Formula, Symmetry, Theory, Volume per atom [A^3/atom]
Ba2CaLaTe4, P2/m, HSE06, 38